Calculated properties

Task: estimate the HSE06 hybrid DFT result for the (001) surface of Nb2Co7 (C2/m) (5.8 Å film).
Answer: calculated band gap 0.00 eV

Task: estimate the PBEsol+DMFT result for SrNi2Si2 (I4/mmm).
Answer: calculated band gap 0.00 eV